Within LC-ωPBE-D3(BJ)/SMD//B3LYP-D4 with no outer waters, the aqueous conversion of [Zr(C6H5O7)(OH)2(H2O)2]⁻ (capped octahedral, singlet, ligand bound by 1 alcohol O and 2 carboxyl O, protonated at carboxyl O) to [Zr(C6H6O7)(OH)3]⁻ (octahedral, singlet, ligand bound by 1 alcohol OH and 2 carboxyl O, protonated at carboxyl O and coordinated alcohol O) (balanced by liquid water; ligand, in any protonation state: citrate) (remark: not checked against measurements) is found to have a ΔG°(25 °C) of -4.5 kJ mol⁻¹. the aqueous conversion of [Ce(C2H3O2)2(OH)(H2O)3] (distorted dodecahedral, doublet, ligand bound by 4 carboxyl O) to [Ce(C2H3O2)2(OH)(H2O)2] (pentagonal bipyramidal, doublet, ligand bound by 4 carboxyl O) (balanced by liquid water; ligand, in any protonation state: acetate) was studied in r2SCAN-D4/SMD//B3LYP-D4 with no outer waters (remark: not checked against measurements; Ce's f orbital was held fixed, which can move it by several kJ/mol), where its ΔG°(25 °C) equals 8.7 kJ mol⁻¹. the aqueous conversion of [Ge(C2H4O2)(OH)3]⁻ (trigonal bipyramidal, singlet, ligand bound by 2 alcohol O) to [Ge(C2H5O2)(OH)4]⁻ (trigonal bipyramidal, singlet, ligand bound by 1 alcohol O, protonated at alcohol O) (balanced by liquid water; ligand, in any protonation state: ethylene glycol) was studied in r2SCAN-D4/SMD//B3LYP-D4 with no outer waters (remark: not checked against measurements), where its ΔG°(25 °C) equals 24.3 kJ mol⁻¹. Within ωB97M-V/SMD//B3LYP-D4 with no outer waters, the aqueous conversion of [Ti(HPO4)2(OH)2(H2O)]²⁻ (distorted octahedral, singlet, ligand bound by 3 phosphoryl O, protonated at phosphoryl O ×2) to [Ti(HPO4)2(OH)2]²⁻ (trigonal bipyramidal, singlet, ligand bound by 3 phosphoryl O, protonated at phosphoryl O ×2) (balanced by liquid water; ligand, in any protonation state: phosphate) (remark: not checked against measurements) is found to have a ΔG°(25 °C) of -1.4 kJ mol⁻¹. Within ωB97M-V/SMD//B3LYP-D4 with 12 explicit outer waters and a learned potential's vibrations, the aqueous conversion of [Sn(CH2N5)(OH)(H2O)2] (seesaw, singlet, ligand bound by 1 ring N) to [Sn(CH3N5)(OH)2] (trigonal pyramidal, singlet, ligand bound by 1 ring N, protonated at ring N) (balanced by liquid water; ligand, in any protonation state: 5-aminotetrazolate) (remark: not checked against measurements; unsure by about 10 kJ/mol) is found to have a ΔG°(25 °C) of 10.0 kJ mol⁻¹. the aqueous conversion of [LaF2(OH)(H2O)5] (distorted square antiprismatic, singlet) to [LaF2(OH)(H2O)3] (octahedral, singlet) (balanced by liquid water) was studied in PBE0-D3(BJ)/SMD//B3LYP-D4 with no outer waters (remark: not checked against measurements), where its ΔG°(25 °C) equals -22.2 kJ mol⁻¹.